Computed values

Zr₃NbMo₂N₆ [Cm, No. 8], biaxially strained by -0.5% in the (010) plane / r²SCAN / maximum distance from Mo to its first-shell neighbors 2.367 Å / relative change in the (010) interplanar spacing 0.302 %
HfMoO₅ [Pmn2₁, No. 31], +1.2% uniaxial strain parallel to [010] / PBE / maximum distance from Mo to its first-shell neighbors 1.772 Å / average transverse strain -0.204 %
NbMoAs₂ [Pmm2, No. 25] / PBEsol / maximum distance from Mo to its first-shell neighbors 2.558 Å
ordered W₀.₂₅Mo₀.₇₅S₂ [Pmm2, No. 25], biaxially strained by +2.4% in the (001) plane / PBE+D3(BJ) / maximum distance from Mo to its first-shell neighbors 2.416 Å / relative change in the (001) interplanar spacing -0.648 %
NbW₂MoSi₈ [P2/m, No. 10], biaxially strained by +1% in the (010) plane / LDA / maximum distance from Mo to its first-shell neighbors 2.653 Å / relative change in the (010) interplanar spacing -0.745 %
TiMo7 [C2/m], -2% uniaxial strain along [001] / r²SCAN / maximum distance from Mo to its first-shell neighbors 2.763 Å / average transverse strain 0.695 %
TiMoS3 [P21/m], -1.5% biaxial strain in the (001) plane / r²SCAN / maximum distance from Mo to its first-shell neighbors 2.783 Å / relative change in the (001) interplanar spacing 0.907 %
ordered W₀.₅Mo₀.₅N [Pmc2₁, No. 26], biaxially strained by +3% in the (100) plane / r²SCAN / maximum distance from Mo to its first-shell neighbors 2.311 Å / relative change in the (100) interplanar spacing -1.627 %
Mo4Se5Te3 [Pm], -0.5% biaxial strain in the (001) plane / PBE+D3(BJ) / maximum distance from Mo to its first-shell neighbors 2.708 Å / relative change in the (001) interplanar spacing 0.238 %
W₅Mo₂ [C2/m, No. 12], biaxially strained by -0.8% in the (010) plane / PBE / maximum distance from Mo to its first-shell neighbors 2.758 Å / relative change in the (010) interplanar spacing 0.760 %
W3Mo2 [C2/m], -1% biaxial strain in the (010) plane / PBE / maximum distance from Mo to its first-shell neighbors 2.757 Å / relative change in the (010) interplanar spacing 0.891 %
ordered W₀.₅Mo₀.₅ [Cmmm, No. 65], biaxially strained by -4.5% in the (001) plane / PBEsol / maximum distance from Mo to its first-shell neighbors 2.757 Å / relative change in the (001) interplanar spacing 4.056 %
ordered NbW₀.₅Mo₀.₅ [Cmm2, No. 35], +1.6% uniaxial strain parallel to [100] / PBE / maximum distance from Mo to its first-shell neighbors 3.278 Å / average transverse strain -0.454 %
Mo4As3P [C2], +1% biaxial strain in the (100) plane / LDA / maximum distance from Mo to its first-shell neighbors 2.567 Å / relative change in the (100) interplanar spacing -0.564 %
β-MoTe₂, biaxially strained by +1.5% in the (001) plane / PBE+D3(BJ) / maximum distance from Mo to its first-shell neighbors 2.931 Å / relative change in the (001) interplanar spacing -1.420 %
ordered W₀.₂Mo₀.₈As₀.₆P₀.₄ [Cm, No. 8], biaxially strained by +2% in the (010) plane / PBE / maximum distance from Mo to its first-shell neighbors 2.634 Å / relative change in the (010) interplanar spacing -1.575 %
AlWMo [Imm2], at 16 GPa / PBE / maximum distance from Mo to its first-shell neighbors 2.835 Å / volume change -6.293 %
Ti₃MoSi₃Ge [Pmm2, No. 25], biaxially strained by +1.6% in the (100) plane / r²SCAN / maximum distance from Mo to its first-shell neighbors 2.964 Å / relative change in the (100) interplanar spacing -1.459 %
Ti₂MoPtSi₄ [Pm, No. 6], biaxially strained by +2% in the (001) plane / r²SCAN / maximum distance from Mo to its first-shell neighbors 2.790 Å / relative change in the (001) interplanar spacing -3.040 %
Mo₂CoNiSi₈ [P2/m, No. 10], external pressure of 8 GPa / PBE / maximum distance from Mo to its first-shell neighbors 2.712 Å / volume change -4.382 %
WMo₂Si₆ [C222, No. 21] / PBE / maximum distance from Mo to its first-shell neighbors 2.692 Å
ordered W₀.₅Mo₀.₅Te₂ [P2₁/m, No. 11], +1.5% uniaxial strain parallel to [100] / PBE+D3(BJ) / maximum distance from Mo to its first-shell neighbors 2.905 Å / average transverse strain -0.509 %
Nb₃MoSe₈ [Pmm2, No. 25], biaxially strained by +1.5% in the (010) plane / rev-vdW-DF2 / maximum distance from Mo to its first-shell neighbors 2.573 Å / relative change in the (010) interplanar spacing -0.841 %
NbMoN₂ [Imm2, No. 44], biaxially strained by +3% in the (001) plane / r²SCAN / maximum distance from Mo to its first-shell neighbors 2.265 Å / relative change in the (001) interplanar spacing -1.732 %
WMoCSi [Pmm2], -0.5% biaxial strain in the (100) plane / PBE / maximum distance from Mo to its first-shell neighbors 2.490 Å / relative change in the (100) interplanar spacing 0.480 %
ordered W₀.₅Mo₀.₅Se₃ [Pmma, No. 51] / PBE+D3(BJ) / maximum distance from Mo to its first-shell neighbors 2.482 Å
Ta6Mo [C2/m], +3% uniaxial strain along [010] / PBEsol / maximum distance from Mo to its first-shell neighbors 2.793 Å / average transverse strain -1.017 %
W3MoTe8 [Pmm2], -1.5% biaxial strain in the (010) plane / rev-vdW-DF2 / maximum distance from Mo to its first-shell neighbors 2.724 Å / relative change in the (010) interplanar spacing 0.768 %
ordered W₀.₂₅Mo₀.₇₅Te₂ [Pm, No. 6], -0.5% uniaxial strain parallel to [010] / PBE+D3(BJ) / maximum distance from Mo to its first-shell neighbors 2.877 Å / average transverse strain 0.160 %
NbW₂MoS₈ [Pmm2, No. 25], biaxially strained by +1% in the (010) plane / PBE+D3(BJ) / maximum distance from Mo to its first-shell neighbors 2.425 Å / relative change in the (010) interplanar spacing -0.248 %
NbMo₂CrN₄ [P2/m, No. 10], +0.75% uniaxial strain parallel to [100] / PBEsol / maximum distance from Mo to its first-shell neighbors 2.204 Å / average transverse strain -0.186 %
Mo₃ReS₈ [Pmm2, No. 25], biaxially strained by -1.5% in the (010) plane / PBE+D3(BJ) / maximum distance from Mo to its first-shell neighbors 2.428 Å / relative change in the (010) interplanar spacing 0.671 %